DFT results

1. intermetallic NiAu(101) (P4/nmm), 10.4 Å thick film: DFT (r2SCAN) magnetic moment 0.40 μB per atom
2. intermetallic MnRu₂Al₅ (I4/mmm): DFT-PBEsol magnetic moment 0.20 μB per atom
3. intermetallic Cr₃Co (Pm3̄n): DFT-PBEsol magnetic moment 0.33 μB per atom
4. intermetallic RuCoCu, (101̄0) surface slab, around 9 angstroms thick, outermost copper swapped out for nickel: hybrid DFT (HSE06) magnetic moment 1.18 μB per atom
5. intermetallic Fe₅Zn (Cmmm): MS-PBEl magnetic moment 1.97 μB per atom
6. potassium iridium oxide K₂IrO₄ (C2/m), (001) facet, 17.4 Å thick film: DFT (r2SCAN) magnetic moment 0.14 μB per atom
7. intermetallic PdNi₅(101̄0) (P3̄m1), 11.0 Å thick film: DFT (r2SCAN) magnetic moment 0.70 μB per atom
8. CuFeCoSnGe (Pmma): PBEsol+SOC magnetic moment 0.25 μB per atom
9. melilite-type CuBa₂Ge₂O₇(100), 12.7 Å thick film: PBEsol+U magnetic moment 0.08 μB per atom
10. Cs3CrF6 (Fm-3m): r2SCAN+rVV10 magnetic moment 0.30 μB per atom
11. CsMnVCl6 (P312), (11-20) surface, 9.5 Å film: DFT (r2SCAN) magnetic moment 0.78 μB per atom
12. intermetallic Ru₂Co₃Ni₂(010) (Cm), 8.9 Å thick film: DFT (r2SCAN) magnetic moment 1.49 μB per atom
13. intermetallic FePd₃Pt (Cm): DFT-PBEsol magnetic moment 0.88 μB per atom
14. intermetallic Fe₄Co₃ (R3̄m): hybrid DFT (HSE06) magnetic moment 2.50 μB per atom
15. vanadium bismuth oxide VBiO₃ (Pnma), (100) facet, 5.6 Å thick film: DFT (r2SCAN) magnetic moment 0.20 μB per atom
16. barium vanadium tin fluoride BaVSn₂F₈ (P1̄), (010) facet, 11.0 Å thick film: hybrid DFT (HSE06) magnetic moment 0.25 μB per atom
17. TaCo5 (Cmmm): hybrid DFT (HSE06) magnetic moment 1.15 μB per atom
18. intermetallic TiTaFeCo (F4̄3m): r2SCAN+rVV10 magnetic moment 0.46 μB per atom
19. CoPd5Cu6Sn4 (Fmmm): HISS magnetic moment 0.12 μB per atom
20. tungsten titanium oxide WTi₃O₈ (Immm), (010) facet, 9.8 Å thick film: hybrid DFT (HSE06) magnetic moment 0.17 μB per atom
21. intermetallic Ta₂W₉Mo, (101̄0) surface slab, approximately 8 Å thick, {211} in cubic notation, with cobalt replacing the outermost tungsten: DFT (r2SCAN) magnetic moment 0.39 μB per atom
22. titanium telluride Ti₃Te₄, (110) surface slab, around 7 angstroms thick, outermost tellurium swapped out for selenium: DFT-PBEsol magnetic moment 0.06 μB per atom
23. intermetallic Co₅Ni(101̄0) (P6̄2m), 14.8 Å thick film: DFT (r2SCAN) magnetic moment 1.65 μB per atom
24. intermetallic Fe₃Ir₈(100) (C2/m), 8.1 Å thick film: PBEsol+SOC magnetic moment 0.71 μB per atom
25. NbRu2Fe (P4/mmm), (110) surface, 8.8 Å film: DFT (r2SCAN) magnetic moment 1.09 μB per atom
26. Fe2RhAu, (100) film, about 8 Å thick ({110} on the underlying tetragonal axes): vdW-DF-C09 magnetic moment 1.70 μB per atom
27. Ti3VCo4 (P4/mmm), (110) surface, 8.3 Å film: DFT-PBEsol magnetic moment 0.20 μB per atom
28. manganese rhodium germanide Mn₂Rh₃Ge (P3̄m1), (112̄0) facet, 4.2 Å thick film: DFT (r2SCAN) magnetic moment 1.59 μB per atom
29. molybdenum tin sulfide MoSn₄S₁₀ (C2/m), nanosheet, 2-layer slab: DFT (r2SCAN) magnetic moment 0.13 μB per atom
30. intermetallic NiAu₂(001) (C2/m), 13.4 Å thick film: HISS magnetic moment 0.33 μB per atom
31. intermetallic Fe₄PtNi, (110) surface slab, slab thickness of about 8 Å, surface indexed in the ordered cell: DFT-PBEsol magnetic moment 2.03 μB per atom
32. Ba2NiN2 (I4/mmm), (001) surface, 18.9 Å film: DFT (r2SCAN) magnetic moment 0.40 μB per atom